Simulation summary

Compound & Symmetry & System & Functional & Lowest optical phonon at the zone centre (negative if imaginary) [cm⁻¹] \\
\hline
3R-MoSSe & #160 & +3% uniaxial strain along [11-20] & vdW-DF2 & 171.7 \\